Relaxed structures from a DFT study of Si on W's site at the ⟨100⟩ edge dislocation in W (Im-3m)

They can include metastable forms and reference structures, such as a clean host or a free molecule. Learned potentials proposed many of the starting structures, and made any amorphous part.

The defect in the dipole's cell (SiW587), relaxed in PBEsol with the first 382 atoms held:
588
Lattice="33.445 0 0 0.0809 31.2054 2.2307 0 0 8.9226" pbc="T T T"
W 15.821 0.064 2.232
W 12.425 0.322 2.232
W 24.232 1.835 2.231
W 20.968 1.888 2.232
W 27.504 1.912 2.231
W 30.802 2.045 2.232
W 17.658 2.068 2.232
W 0.664 2.185 2.232
W 3.999 2.333 2.232
W 14.274 2.309 2.232
W 7.396 2.539 2.232
W 10.779 2.627 2.232
W 22.636 4.068 2.231
W 25.859 4.076 2.231
W 19.402 4.161 2.232
W 29.096 4.163 2.231
W 16.137 4.323 2.232
W 32.348 4.284 2.231
W 2.171 4.414 2.232
W 12.809 4.541 2.233
W 5.481 4.56 2.232
W 8.957 4.834 2.232
W 21.084 6.326 2.231
W 24.266 6.288 2.231
W 27.449 6.329 2.231
W 17.896 6.437 2.232
W 30.641 6.422 2.231
W 0.392 6.541 2.232
W 14.69 6.59 2.232
W 3.595 6.667 2.232
W 11.393 6.681 2.233
W 6.807 6.814 2.232
W 22.718 8.534 2.231
W 25.854 8.534 2.232
W 19.59 8.608 2.232
W 28.993 8.598 2.231
W 16.487 8.743 2.232
W 32.126 8.707 2.232
W 1.792 8.837 2.232
W 13.454 8.913 2.232
W 4.85 8.987 2.232
W 7.802 9.185 2.233
W 10.563 9.183 2.232
W 21.205 10.814 2.231
W 24.3 10.77 2.231
W 27.401 10.803 2.231
W 18.135 10.932 2.232
W 30.495 10.9 2.231
W 0.12 11.032 2.232
W 15.109 11.109 2.232
W 3.159 11.185 2.232
W 12.132 11.34 2.232
W 6.156 11.366 2.233
W 9.147 11.52 2.232
W 22.769 13.034 2.231
W 25.846 13.027 2.231
W 19.71 13.134 2.232
W 28.918 13.105 2.231
W 31.969 13.237 2.232
W 16.683 13.304 2.232
W 13.679 13.516 2.232
W 21.245 15.331 2.231
W 24.306 15.262 2.231
W 27.367 15.314 2.231
W 30.408 15.446 2.232
W 18.22 15.505 2.232
W 15.21 15.702 2.232
W 22.773 17.513 2.232
W 25.827 17.508 2.231
W 28.854 17.647 2.232
W 19.751 17.691 2.232
W 16.747 17.902 2.232
W 24.283 19.686 2.232
W 27.274 19.84 2.231
W 21.297 19.866 2.232
W 18.321 20.097 2.232
W 22.867 22.024 2.232
W 25.628 22.022 2.231
W 19.975 22.294 2.232
W 16.943 22.464 2.232
W 26.622 24.393 2.232
W 22.036 24.525 2.231
W 18.74 24.617 2.232
W 24.471 26.372 2.232
W 27.949 26.646 2.232
W 20.621 26.665 2.232
W 17.293 26.883 2.232
W 22.651 28.58 2.232
W 26.033 28.667 2.232
W 19.156 28.898 2.232
W 29.43 28.874 2.232
W 15.771 29.138 2.232
W 24.314 30.817 2.231
W 21.004 30.885 2.232
W 27.634 30.936 2.232
W 17.608 31.142 2.232
W 30.98 31.095 2.232
W 14.101 0.205 4.463
W 22.601 1.844 4.462
W 25.863 1.861 4.462
W 19.317 1.969 4.462
W 29.15 1.976 4.462
W 32.454 2.115 4.462
W 15.971 2.182 4.463
W 2.324 2.257 4.463
W 5.684 2.424 4.463
W 12.457 2.529 4.462
W 9.075 2.605 4.463
W 21.022 4.102 4.462
W 24.245 4.059 4.462
W 27.475 4.113 4.462
W 17.77 4.238 4.462
W 30.719 4.221 4.462
W 0.532 4.348 4.462
W 14.488 4.428 4.463
W 3.808 4.481 4.462
W 7.179 4.674 4.463
W 10.594 4.912 4.462
W 22.674 6.297 4.462
W 25.855 6.3 4.462
W 19.489 6.374 4.462
W 29.042 6.37 4.462
W 16.29 6.512 4.463
W 32.237 6.48 4.462
W 1.988 6.603 4.462
W 5.187 6.731 4.463
W 13.061 6.655 4.463
W 8.479 6.904 4.462
W 24.284 8.525 4.462
W 21.151 8.563 4.462
W 27.423 8.559 4.462
W 30.56 8.65 4.462
W 18.032 8.67 4.462
W 0.24 8.77 4.463
W 14.951 8.826 4.463
W 3.329 8.908 4.463
W 11.968 9.009 4.462
W 6.335 9.067 4.464
W 9.197 9.36 4.463
W 22.75 10.782 4.462
W 25.85 10.777 4.462
W 28.95 10.845 4.462
W 19.666 10.865 4.462
W 16.614 11.014 4.463
W 32.033 10.962 4.462
W 1.644 11.107 4.463
W 13.614 11.212 4.463
W 4.661 11.273 4.463
W 7.637 11.475 4.463
W 10.658 11.481 4.463
W 24.307 13.019 4.462
W 21.236 13.073 4.462
W 27.384 13.057 4.462
W 18.192 13.211 4.462
W 30.446 13.166 4.462
W 0.043 13.313 4.463
W 15.179 13.408 4.463
W 12.176 13.619 4.463
W 22.773 15.28 4.462
W 25.84 15.273 4.462
W 19.729 15.409 4.462
W 28.889 15.375 4.462
W 16.715 15.603 4.463
W 24.299 17.484 4.462
W 21.254 17.587 4.462
W 27.344 17.567 4.462
W 18.251 17.799 4.463
W 22.772 19.725 4.462
W 25.793 19.731 4.462
W 28.769 19.934 4.463
W 19.815 19.994 4.463
W 16.815 20.193 4.462
W 24.233 21.846 4.462
W 27.095 22.14 4.462
W 21.462 22.197 4.463
W 18.479 22.38 4.463
W 24.951 24.303 4.463
W 28.242 24.476 4.462
W 20.368 24.551 4.462
W 17.139 24.695 4.463
W 22.834 26.295 4.463
W 26.25 26.533 4.463
W 18.942 26.778 4.462
W 24.354 28.601 4.462
W 20.972 28.678 4.463
W 27.746 28.783 4.462
W 17.459 29.025 4.463
W 22.663 30.819 4.462
W 25.969 30.86 4.463
W 19.329 31.001 4.462
W 29.31 31.017 4.463
W 15.821 0.064 6.694
W 12.425 0.322 6.694
W 24.232 1.835 6.693
W 20.968 1.888 6.693
W 27.504 1.912 6.693
W 30.802 2.045 6.693
W 17.658 2.068 6.693
W 0.664 2.185 6.693
W 3.999 2.333 6.693
W 14.274 2.309 6.694
W 7.396 2.539 6.694
W 10.779 2.627 6.694
W 22.636 4.068 6.693
W 25.859 4.076 6.693
W 19.402 4.161 6.693
W 29.096 4.163 6.693
W 16.137 4.323 6.693
W 32.348 4.284 6.693
W 2.171 4.414 6.693
W 12.809 4.541 6.694
W 5.481 4.56 6.694
W 8.957 4.834 6.694
W 21.084 6.326 6.693
W 24.266 6.288 6.693
W 27.449 6.329 6.693
W 17.896 6.437 6.693
W 30.641 6.422 6.693
W 0.392 6.541 6.693
W 14.69 6.59 6.693
W 3.595 6.667 6.693
W 11.393 6.681 6.694
W 6.807 6.814 6.693
W 22.718 8.534 6.693
W 25.854 8.534 6.693
W 19.59 8.608 6.693
W 28.993 8.598 6.693
W 16.487 8.743 6.693
W 32.126 8.707 6.693
W 1.792 8.837 6.693
W 13.454 8.913 6.693
W 4.85 8.987 6.694
W 7.802 9.185 6.694
W 10.563 9.183 6.694
W 21.205 10.814 6.693
W 24.3 10.77 6.692
W 27.401 10.803 6.693
W 18.135 10.932 6.693
W 30.495 10.9 6.693
W 0.12 11.032 6.693
W 15.109 11.109 6.693
W 3.159 11.185 6.693
W 12.132 11.34 6.693
W 6.156 11.366 6.694
W 9.147 11.52 6.694
W 22.769 13.034 6.693
W 25.846 13.027 6.693
W 19.71 13.134 6.693
W 28.918 13.105 6.693
W 31.969 13.237 6.693
W 16.683 13.304 6.693
W 13.679 13.516 6.694
W 21.245 15.331 6.693
W 24.306 15.262 6.693
W 27.367 15.314 6.692
W 30.408 15.446 6.693
W 18.22 15.505 6.693
W 15.21 15.702 6.693
W 22.773 17.513 6.693
W 25.827 17.508 6.693
W 28.854 17.647 6.693
W 19.751 17.691 6.693
W 16.747 17.902 6.693
W 24.283 19.686 6.693
W 27.274 19.84 6.693
W 21.297 19.866 6.693
W 18.321 20.097 6.693
W 22.867 22.024 6.693
W 25.628 22.022 6.692
W 19.975 22.294 6.693
W 16.943 22.464 6.693
W 26.622 24.393 6.693
W 22.036 24.525 6.692
W 18.74 24.617 6.693
W 24.471 26.372 6.693
W 27.949 26.646 6.693
W 20.621 26.665 6.693
W 17.293 26.883 6.693
W 22.651 28.58 6.693
W 26.033 28.667 6.693
W 19.156 28.898 6.693
W 29.43 28.874 6.694
W 15.771 29.138 6.694
W 24.314 30.817 6.693
W 21.004 30.885 6.693
W 27.634 30.936 6.693
W 17.608 31.142 6.693
W 30.98 31.095 6.693
W 14.101 0.205 8.925
W 22.601 1.844 8.924
W 25.863 1.861 8.924
W 19.317 1.969 8.924
W 29.15 1.976 8.924
W 32.454 2.115 8.924
W 15.971 2.182 8.924
W 2.324 2.257 8.924
W 5.684 2.424 8.925
W 12.457 2.529 8.924
W 9.075 2.605 8.925
W 21.022 4.102 8.924
W 24.245 4.059 8.924
W 27.475 4.113 8.924
W 17.77 4.238 8.924
W 30.719 4.221 8.924
W 0.532 4.348 8.924
W 14.488 4.428 8.925
W 3.808 4.481 8.924
W 7.179 4.674 8.924
W 10.594 4.912 8.924
W 22.674 6.297 8.924
W 25.855 6.3 8.924
W 19.489 6.374 8.924
W 29.042 6.37 8.923
W 16.29 6.512 8.924
W 32.237 6.48 8.924
W 1.988 6.603 8.924
W 5.187 6.731 8.925
W 13.061 6.655 8.925
W 8.479 6.904 8.924
W 24.284 8.525 8.924
W 21.151 8.563 8.924
W 27.423 8.559 8.924
W 30.56 8.65 8.924
W 18.032 8.67 8.924
W 0.24 8.77 8.924
W 14.951 8.826 8.924
W 3.329 8.908 8.924
W 11.968 9.009 8.924
W 6.335 9.067 8.925
W 9.196 9.36 8.925
W 22.75 10.782 8.924
W 25.85 10.777 8.924
W 28.95 10.845 8.924
W 19.666 10.865 8.924
W 16.614 11.014 8.925
W 32.033 10.962 8.924
W 1.644 11.107 8.925
W 13.614 11.212 8.924
W 4.661 11.273 8.925
W 7.637 11.475 8.925
W 10.658 11.481 8.925
W 24.307 13.019 8.924
W 21.236 13.073 8.924
W 27.384 13.057 8.924
W 18.192 13.211 8.924
W 30.446 13.166 8.924
W 0.043 13.313 8.925
W 15.179 13.408 8.924
W 12.176 13.619 8.925
W 22.773 15.28 8.924
W 25.84 15.273 8.924
W 19.729 15.409 8.924
W 28.889 15.375 8.924
W 16.715 15.603 8.924
W 24.299 17.484 8.923
W 21.254 17.587 8.923
W 27.344 17.567 8.923
W 18.251 17.799 8.923
W 22.772 19.725 8.923
W 25.793 19.731 8.923
W 28.769 19.934 8.923
W 19.815 19.994 8.923
W 16.815 20.193 8.923
W 24.233 21.846 8.923
W 27.095 22.14 8.923
W 21.462 22.197 8.924
W 18.479 22.38 8.923
W 24.951 24.303 8.924
W 28.242 24.476 8.923
W 20.368 24.551 8.923
W 17.139 24.695 8.923
W 22.834 26.295 8.924
W 26.25 26.533 8.923
W 18.942 26.778 8.923
W 24.354 28.601 8.923
W 20.972 28.678 8.924
W 27.746 28.783 8.923
W 17.459 29.025 8.923
W 22.663 30.819 8.923
W 25.969 30.86 8.923
W 19.329 31.001 8.923
W 29.31 31.017 8.923
W 2.45 0.111 2.232
W 5.795 0.268 2.232
W 9.115 0.388 2.233
W 1.558 13.392 2.232
W 4.576 13.561 2.233
W 7.603 13.7 2.233
W 10.657 13.694 2.232
W 33.438 15.604 2.232
W 3.023 15.765 2.235
W 6.063 15.896 2.232
W 9.123 15.949 2.235
W 12.183 15.876 2.232
W 31.874 17.815 2.232
W 1.463 17.973 2.233
W 4.513 18.101 2.23
W 13.718 18.074 2.232
W 7.582 18.181 2.23
W 10.657 18.176 2.233
W 30.272 20.022 2.232
W 33.313 20.176 2.233
W 2.939 20.31 2.231
W 15.293 20.276 2.231
W 6.028 20.416 2.244
W 9.125 20.442 2.232
W 12.221 20.394 2.233
W 28.58 22.22 2.232
W 31.64 22.37 2.233
W 1.305 22.499 2.234
W 4.437 22.606 2.226
W 13.837 22.599 2.232
W 7.575 22.672 2.227
W 10.711 22.673 2.234
W 29.836 24.54 2.232
W 33.042 24.665 2.233
W 2.794 24.779 2.231
W 15.531 24.769 2.231
W 5.982 24.86 2.248
W 9.159 24.914 2.231
W 12.341 24.879 2.233
W 31.261 26.792 2.232
W 1.087 26.92 2.233
W 4.336 27.042 2.231
W 14.025 27.045 2.232
W 7.569 27.13 2.23
W 10.789 27.136 2.233
W 32.767 29.021 2.232
W 2.63 29.157 2.234
W 5.925 29.291 2.231
W 12.46 29.318 2.232
W 9.195 29.367 2.235
W 0.783 0.037 4.463
W 4.12 0.188 4.462
W 7.46 0.344 4.463
W 10.766 0.388 4.463
W 3.068 13.476 4.463
W 6.086 13.641 4.463
W 9.13 13.724 4.463
W 31.923 15.523 4.463
W 1.507 15.683 4.463
W 4.541 15.835 4.463
W 13.701 15.797 4.463
W 7.59 15.938 4.463
W 10.656 15.927 4.463
W 30.363 17.733 4.462
W 33.391 17.896 4.463
W 2.988 18.047 4.463
W 15.236 17.997 4.462
W 12.189 18.136 4.463
W 6.046 18.153 4.463
W 9.117 18.196 4.463
W 31.788 20.102 4.463
W 1.398 20.244 4.463
W 13.761 20.343 4.462
W 4.479 20.357 4.462
W 7.576 20.431 4.463
W 10.677 20.425 4.463
W 30.105 22.299 4.462
W 33.205 22.437 4.463
W 15.394 22.537 4.463
W 2.898 22.556 4.463
W 12.264 22.643 4.463
Si 6.004 22.655 4.462
W 9.117 22.681 4.463
W 31.444 24.603 4.463
W 1.194 24.725 4.463
W 4.387 24.837 4.463
W 13.937 24.833 4.462
W 7.576 24.91 4.463
W 10.755 24.909 4.463
W 29.623 26.725 4.463
W 32.905 26.857 4.463
W 2.718 26.977 4.463
W 15.658 26.968 4.462
W 5.956 27.089 4.463
W 9.178 27.14 4.463
W 12.402 27.103 4.463
W 31.105 28.95 4.462
W 0.976 29.091 4.463
W 4.281 29.227 4.463
W 14.113 29.237 4.463
W 7.565 29.342 4.463
W 10.828 29.363 4.463
W 32.649 31.169 4.462
W 2.451 0.109 6.693
W 5.795 0.269 6.694
W 9.114 0.387 6.694
W 1.558 13.392 6.694
W 4.576 13.561 6.693
W 7.603 13.7 6.694
W 10.657 13.694 6.694
W 33.438 15.604 6.694
W 3.023 15.765 6.692
W 6.063 15.896 6.695
W 9.123 15.949 6.691
W 12.183 15.876 6.694
W 31.874 17.815 6.693
W 1.463 17.972 6.693
W 4.513 18.102 6.697
W 13.718 18.073 6.693
W 7.582 18.18 6.696
W 10.657 18.176 6.693
W 30.272 20.022 6.693
W 33.313 20.176 6.692
W 2.939 20.31 6.695
W 15.293 20.276 6.693
W 6.028 20.416 6.682
W 9.125 20.442 6.694
W 12.221 20.394 6.693
W 28.579 22.22 6.693
W 31.64 22.37 6.693
W 1.305 22.499 6.692
W 4.436 22.607 6.699
W 13.837 22.599 6.692
W 7.574 22.672 6.699
W 10.71 22.673 6.691
W 29.836 24.54 6.694
W 33.042 24.665 6.693
W 2.794 24.779 6.695
W 15.531 24.769 6.693
W 5.982 24.86 6.678
W 9.159 24.914 6.695
W 12.341 24.879 6.693
W 31.261 26.792 6.693
W 1.087 26.92 6.693
W 4.336 27.042 6.695
W 14.025 27.045 6.693
W 7.569 27.13 6.696
W 10.79 27.136 6.693
W 32.767 29.021 6.693
W 2.63 29.157 6.691
W 5.925 29.291 6.695
W 12.46 29.318 6.693
W 9.195 29.367 6.692
W 0.783 0.037 8.923
W 4.12 0.188 8.924
W 7.46 0.344 8.925
W 10.766 0.388 8.924
W 3.069 13.477 8.924
W 6.086 13.64 8.925
W 9.13 13.725 8.925
W 31.924 15.524 8.924
W 1.508 15.684 8.924
W 4.541 15.834 8.924
W 13.7 15.798 8.924
W 7.589 15.938 8.925
W 10.656 15.928 8.924
W 30.362 17.732 8.924
W 33.389 17.896 8.924
W 2.984 18.043 8.924
W 15.237 17.996 8.924
W 12.192 18.136 8.924
W 6.046 18.165 8.925
W 9.122 18.19 8.924
W 31.788 20.101 8.924
W 1.401 20.248 8.924
W 13.761 20.343 8.924
W 4.481 20.358 8.924
W 7.577 20.427 8.924
W 10.673 20.429 8.924
W 30.104 22.299 8.924
W 33.199 22.437 8.924
W 15.395 22.537 8.924
W 2.878 22.557 8.924
W 6.007 22.646 8.924
W 12.269 22.644 8.924
W 9.136 22.682 8.924
W 31.444 24.603 8.924
W 1.199 24.723 8.924
W 4.39 24.837 8.924
W 13.937 24.833 8.924
W 7.571 24.907 8.924
W 10.749 24.906 8.924
W 29.622 26.726 8.924
W 32.902 26.856 8.924
W 2.713 26.983 8.924
W 15.659 26.969 8.924
W 5.955 27.076 8.924
W 9.182 27.145 8.924
W 12.405 27.102 8.924
W 31.106 28.95 8.924
W 0.977 29.09 8.924
W 4.282 29.227 8.924
W 14.111 29.237 8.924
W 7.565 29.343 8.924
W 10.827 29.362 8.924
W 32.648 31.17 8.924

The defect in the perfect supercell (SiW251), relaxed in PBEsol with the first 46 atoms held:
252
Lattice="22.0824 0 0 11.0412 20.0759 0 0 0 8.9226" pbc="T T T"
W 11.041 2.231 0
W 11.041 6.692 0
W 9.464 8.923 0
W 12.619 8.923 0
W 17.35 11.153 0
W 20.505 11.153 0
W 23.66 11.153 0
W 26.814 11.153 0
W 22.082 13.384 0
W 22.082 17.845 0
W 11.041 0 2.231
W 11.041 4.461 2.231
W 9.464 6.692 2.231
W 12.619 6.692 2.231
W 7.887 8.923 2.231
W 11.041 8.923 2.231
W 14.196 8.923 2.231
W 18.928 11.153 2.231
W 22.082 11.153 2.231
W 25.237 11.153 2.231
W 20.505 13.384 2.231
W 23.66 13.384 2.231
W 22.082 15.615 2.231
W 11.041 2.231 4.461
W 11.041 6.692 4.461
W 9.464 8.923 4.461
W 12.619 8.923 4.461
W 17.35 11.153 4.461
W 20.505 11.153 4.461
W 23.66 11.153 4.461
W 26.814 11.153 4.461
W 22.082 13.384 4.461
W 22.082 17.845 4.461
W 11.041 0 6.692
W 11.041 4.461 6.692
W 9.464 6.692 6.692
W 12.619 6.692 6.692
W 7.887 8.923 6.692
W 11.041 8.923 6.692
W 14.196 8.923 6.692
W 18.928 11.153 6.692
W 22.082 11.153 6.692
W 25.237 11.153 6.692
W 20.505 13.384 6.692
W 23.66 13.384 6.692
W 22.082 15.615 6.692
Si 0 0 -0.001
W 6.297 0 0
W 9.461 0 0
W 12.621 0 0
W 15.785 -0.001 0
W 18.949 0.001 0.001
W 1.578 2.231 0.002
W 4.731 2.23 0.001
W 7.884 2.23 0
W 14.198 2.23 -0.001
W 17.351 2.229 0
W 20.502 2.233 -0.001
W 3.15 4.453 0
W 6.305 4.46 0.001
W 9.463 4.461 0
W 12.62 4.461 0
W 15.778 4.461 0
W 18.933 4.452 0
W 22.082 4.456 0
W 4.732 6.692 0.001
W 7.888 6.692 0
W 14.196 6.692 0
W 17.351 6.692 0
W 20.505 6.687 0
W 23.658 6.687 0
W 6.309 8.921 0
W 15.774 8.921 0
W 18.928 8.921 0
W 22.082 8.92 0
W 25.237 8.921 0
W 7.886 11.154 0
W 11.041 11.156 0
W 14.196 11.154 0
W 9.465 13.389 0
W 12.618 13.389 -0.001
W 15.773 13.383 0
W 18.928 13.383 0
W 25.236 13.383 0
W 14.19 15.623 0
W 17.345 15.614 0
W 20.504 15.615 0
W 23.66 15.615 0
W 26.819 15.615 -0.001
W 29.974 15.622 -0.001
W 12.621 17.842 0
W 15.773 17.846 0
W 18.925 17.846 0
W 25.239 17.846 0
W 28.392 17.845 -0.001
W 1.577 0 2.236
W 4.731 0 2.229
W 7.884 0 2.229
W 14.197 0 2.231
W 17.35 -0.001 2.229
W 20.505 0 2.235
W 3.151 2.226 2.232
W 6.306 2.23 2.23
W 9.463 2.23 2.231
W 12.62 2.231 2.231
W 15.776 2.229 2.229
W 18.932 2.225 2.232
W 22.082 2.215 2.215
W 4.729 4.459 2.231
W 7.886 4.461 2.231
W 14.197 4.461 2.23
W 17.354 4.458 2.23
W 20.507 4.459 2.233
W 23.659 4.46 2.234
W 6.309 6.691 2.231
W 15.774 6.691 2.231
W 18.929 6.687 2.228
W 22.082 6.688 2.232
W 25.236 6.687 2.228
W 17.351 8.922 2.231
W 20.505 8.92 2.23
W 23.659 8.921 2.231
W 26.814 8.924 2.231
W 6.309 11.152 2.23
W 9.464 11.155 2.23
W 12.619 11.156 2.23
W 15.773 11.152 2.232
W 7.887 13.388 2.228
W 11.042 13.388 2.231
W 14.195 13.389 2.228
W 17.349 13.384 2.231
W 26.815 13.384 2.23
W 9.465 15.616 2.232
W 12.617 15.616 2.233
W 15.769 15.617 2.23
W 18.926 15.615 2.231
W 25.238 15.615 2.23
W 28.394 15.617 2.23
W 17.347 17.846 2.23
W 20.504 17.846 2.231
W 23.661 17.845 2.231
W 26.817 17.846 2.229
W 29.974 17.849 2.232
W 11.042 17.862 2.215
W 14.191 17.85 2.231
W 0 0 4.461
W 3.145 0.001 4.462
W 6.3 0 4.461
W 9.462 0 4.461
W 12.62 0 4.462
W 15.782 0 4.461
W 18.937 -0.001 4.461
W 1.575 2.232 4.462
W 4.726 2.227 4.461
W 7.884 2.23 4.462
W 14.198 2.23 4.461
W 17.357 2.226 4.462
W 20.508 2.231 4.461
W 22.082 4.445 4.462
W 3.153 4.458 4.462
W 6.306 4.459 4.462
W 9.463 4.461 4.461
W 12.619 4.461 4.461
W 15.776 4.459 4.461
W 18.93 4.458 4.462
W 4.731 6.691 4.462
W 7.886 6.691 4.462
W 14.197 6.691 4.461
W 17.352 6.69 4.461
W 20.506 6.688 4.461
W 23.659 6.688 4.462
W 6.309 8.921 4.461
W 15.774 8.921 4.462
W 18.928 8.92 4.461
W 22.082 8.921 4.461
W 25.236 8.92 4.462
W 7.887 11.155 4.461
W 11.042 11.155 4.461
W 14.196 11.155 4.461
W 9.465 13.387 4.46
W 12.618 13.388 4.462
W 15.772 13.385 4.461
W 18.927 13.384 4.462
W 25.238 13.384 4.461
W 28.392 13.384 4.461
W 11.042 15.63 4.46
W 14.194 15.617 4.461
W 17.348 15.616 4.461
W 20.504 15.615 4.462
W 23.66 15.615 4.461
W 26.817 15.616 4.461
W 29.971 15.617 4.461
W 12.616 17.845 4.461
W 15.767 17.849 4.461
W 18.925 17.846 4.461
W 25.239 17.846 4.461
W 28.397 17.848 4.461
W 31.549 17.843 4.461
W 1.578 0 6.688
W 4.732 0 6.693
W 7.885 0 6.692
W 14.198 0 6.694
W 17.351 -0.001 6.694
W 20.506 -0.001 6.687
W 3.15 2.226 6.69
W 6.306 2.229 6.693
W 9.463 2.23 6.692
W 12.62 2.23 6.692
W 15.776 2.229 6.693
W 18.932 2.225 6.691
W 22.082 2.214 6.708
W 4.729 4.458 6.693
W 7.886 4.461 6.693
W 14.197 4.461 6.692
W 17.354 4.458 6.693
W 20.507 4.459 6.69
W 23.659 4.459 6.691
W 6.308 6.691 6.692
W 15.774 6.691 6.692
W 18.929 6.686 6.695
W 22.082 6.688 6.691
W 25.236 6.687 6.694
W 17.351 8.923 6.691
W 20.505 8.92 6.692
W 23.659 8.921 6.692
W 26.814 8.923 6.692
W 6.309 11.151 6.691
W 9.464 11.155 6.692
W 12.619 11.155 6.692
W 15.773 11.152 6.692
W 7.888 13.388 6.694
W 11.042 13.387 6.691
W 14.195 13.389 6.694
W 17.349 13.384 6.692
W 26.815 13.384 6.692
W 9.465 15.615 6.688
W 12.617 15.617 6.689
W 15.77 15.617 6.693
W 18.926 15.615 6.693
W 25.238 15.615 6.692
W 28.394 15.617 6.692
W 14.192 17.85 6.69
W 17.347 17.846 6.693
W 20.504 17.845 6.692
W 23.66 17.846 6.692
W 26.817 17.846 6.692
W 29.973 17.849 6.69
W 11.042 17.861 6.707
W 3.133 -0.002 8.921
W 28.392 13.383 8.922
W 11.041 15.62 8.922
W 31.546 17.844 8.92
